- MnCoGa in #107, plane: (1 1 0), along: 3 -3 1: r2SCAN ideal shear strength (ISS) 7.1 GPa, critical shear strain γc at peak stress 22 %